Computed values

| formula | symmetry | case | theory | remark | result |
|---|---|---|---|---|---|
| WNb<sub>3</sub> | R-3m, rhombohedral | - | HISS | - | density of states within about 0.2 eV of the Fermi level 0.907 states/eV per atom; mean Fermi velocity 6.812 10⁵ m/s |
| Ta<sub>2</sub>Hf<sub>2</sub>C<sub>3</sub> (001) surface | C2/m, monoclinic | 15.9 Å thick | rev-vdW-DF2 | - | density of states within about 0.2 eV of the Fermi level 0.414 states/eV per atom |
| FeNi5 | P4/mmm | (110) surface, 10.4 Å film | SOGGA | - | density of states within about 0.2 eV of the Fermi level 1.312 states/eV per atom; spin polarisation near the Fermi level -76.52 %; largest spin moment on one atom 2.993 μB |
| SnAu | - | (110) film, about 15 Å thick, with Bi for the outermost Sn | DFT (LDA) | - | density of states within about 0.2 eV of the Fermi level 0.402 states/eV per atom |
| CuNb<sub>2</sub>C MAX phase | - | - | DFT-HSE06 | - | density of states within about 0.2 eV of the Fermi level 0.529 states/eV per atom |
| C14 Mg2Lu | P63/mmc | (10-10) surface, 5.1 Å film | DFT-r2SCAN | - | density of states within about 0.2 eV of the Fermi level 1.090 states/eV per atom |
| Co4AgSe8 | F-43m | (001) surface, 14.9 Å film | DFT (LDA) | - | density of states within about 0.2 eV of the Fermi level 0.607 states/eV per atom |
| V<sub>2</sub>TiC<sub>2</sub> (11-20) surface | R-3m, rhombohedral | 10.3 Å thick | DFT-PBEsol | - | density of states within about 0.2 eV of the Fermi level 0.613 states/eV per atom |
| Pt<sub>3</sub>Fe<sub>2</sub> (100) surface | Fdd2, orthorhombic | 6.9 Å thick | DFT (LDA) | - | density of states within about 0.2 eV of the Fermi level 1.062 states/eV per atom; spin polarisation near the Fermi level -59.51 %; largest spin moment on one atom 3.075 μB |
| Zr5RhZn4 | P4/mmm | - | DFT (LDA) | - | density of states within about 0.2 eV of the Fermi level 0.525 states/eV per atom |
| Ag<sub>3</sub>Pd (100) surface | Pmmn, orthorhombic | 4.7 Å thick | DFT-PBEsol | - | density of states within about 0.2 eV of the Fermi level 0.369 states/eV per atom |
| MoW<sub>4</sub>Ta<sub>2</sub> (010) surface | Cm, monoclinic | 6.7 Å thick | r2SCAN+SOC | - | density of states within about 0.2 eV of the Fermi level 0.878 states/eV per atom |
| InAg<sub>8</sub>Au<sub>2</sub> (110) surface | C2/m, monoclinic | 7.9 Å thick | TM | doubtful | density of states within about 0.2 eV of the Fermi level 0.351 states/eV per atom |
| Hf<sub>2</sub>GeN | P6<sub>3</sub>/mmc, hexagonal | - | DFT-r2SCAN | - | density of states within about 0.2 eV of the Fermi level 0.334 states/eV per atom |
| AlPtHf (10-10) surface | P-62m, hexagonal | 18.4 Å thick | DFT-PBEsol | - | density of states within about 0.2 eV of the Fermi level 0.488 states/eV per atom |
| Ni<sub>5</sub>Pt<sub>2</sub>Co<sub>2</sub> | C2/m, monoclinic | - | r2SCAN+rVV10 | - | density of states within about 0.2 eV of the Fermi level 0.946 states/eV per atom; spin polarisation near the Fermi level -72.93 %; largest spin moment on one atom 2.095 μB |